Task: estimate the GGA-PBEsol result for the tetragonal Co4Ni (110) surface in #87 (d_slab = 11.6 Å).
Answer: surface energy per unit area 3.09 J m-2

Q: What does GGA-PBEsol give for tetragonal Ag4Mg2Sr in #139?
A: The volume is 20.6 Å3/atom.

Task: estimate the r2SCAN-L result for a neutral H interstitial in Ta4SiC2 in Cmcm (42-atom cell).
Answer: mean density of states in a window of roughly ±0.4 eV centred on EF 0.374 states/eV per atom

Task: estimate the HSE result for Mg substituting for Na (6-fold site) in Na5LaW4O16 in I41/a (1 in 10).
Answer: cell length a 11.66 Å, lattice constant c 11.34 Å, avg. dopant–NN distance (6 neighbors) 2.155 Å and volume change per atom -2.280 %